{"formula": "rhombohedral K2TaNbO6", "sg": "R3m, rhombohedral", "experiment": "KTa0.5Nb0.5O3 (alloy): band gap 3.6 eV", "xc": "HSE06@PBE", "calculated band-gap energy [eV]": 4.08}
{"formula": "Na2MnO3", "sg": "C2/m", "xc": "optB86b-vdW", "remark": "not the ground state", "calculated band-gap energy [eV]": 1.29}
{"formula": "cubic strontium hydride fluoride", "sg": "F-43m, cubic", "xc": "GW (G0W0 from PBE)", "calculated band-gap energy [eV]": 7.49}
{"formula": "orthorhombic HfWTi2O8", "sg": "Cmmm, orthorhombic", "case": "uniaxial strain ε = -1% along [100]", "xc": "HSEsol", "calculated band-gap energy [eV]": 0.00}
{"formula": "tetragonal GaAlSb2", "sg": "P-4m2, tetragonal", "xc": "GW (G0W0 from PBEsol)", "calculated band-gap energy [eV]": 1.02}
{"formula": "rutile nickelous fluoride", "sg": "P42/mnm, tetragonal", "experiment": "band gap 9.0 eV", "xc": "mBJ", "calculated band-gap energy [eV]": 6.31}
{"formula": "NaLiTa2O6", "sg": "R3", "case": "-3% uniaxial strain along [11-20]", "xc": "HSE06@PBE", "calculated band-gap energy [eV]": 5.17}
{"formula": "tetragonal Li2Fe2PAs", "sg": "P4mm, tetragonal", "case": "uniaxial strain ε = -2.25% along [001]", "xc": "TPSS", "calculated band-gap energy [eV]": 0.00}